Task: estimate the HSE06 ΔSCF on r2SCAN+rVV10 geometries result for a Hf atom (in C9H23HfN2O; bonded to O and 2 N, and to 2 O of the surface) of the adsorbed product of the step O-Hf(NEtMe)3* + iPrOH → O-Hf(NEtMe)2(OiPr)* + HNEtMe (earlier: Hf(NEtMe)4 binds at O-H and loses NEtMe as HNEtMe) on α-cristobalite SiO2(101) with 4.9 single silanols per nm² (coverage 0.61 per nm²) (remark: not checked against measurements; the product may have lower forms; less sure for a transition metal in a compound).
Answer: Hf 4f7/2 core-level shift (CLS) referenced to Hf coordinated by 4 N in the free Hf(NEtMe)4 molecule 0.99 eV